Crystal	Symmetry	Method	Width of the hyperbolic energy window [eV]	Chroma C*	Lightness in CIE L*a*b* colour space	a*	b* value	Lowest plasma energy ħω_p over all polarisations [eV]
pyrite-type PdAs2	-	DFT-r2SCAN	0.00	1	81	-1	1	2.04
orthorhombic Tl2Sr2N	Pmmn	DFT-r2SCAN	0.63	5	80	-3	4	0.50
Ca2In	Pnma	r2SCAN+rVV10	0.00	3	81	-3	1	1.67
hexagonal Cd3Sc	P63/mmc	DFT-r2SCAN	0.00	6	78	1	6	4.45
tetragonal Ga2Ti	I41/amd	r2SCAN+rVV10	0.00	3	77	1	3	2.96
Li2PtSn	F-43m	DFT-r2SCAN	0.00	39	90	-3	39	7.35
MgAl2	I4/mmm	DFT-r2SCAN	0.00	1	95	-1	0.00	8.94
TiBCl	P-3m1	r2SCAN+rVV10	0.29	7	65	-4	6	0.43
hexagonal In2Sr	P63/mmc	DFT-r2SCAN	0.00	4	86	1	4	1.16
trigonal Ag3O	P-31m	DFT-r2SCAN	0.00	4	69	0.00	-4	1.60
BaTl4As2	Cmmm	r2SCAN+rVV10	0.00	5	80	-4	4	3.06
CaPtSi	P21/c	DFT-r2SCAN	0.00	3	76	3	2	2.04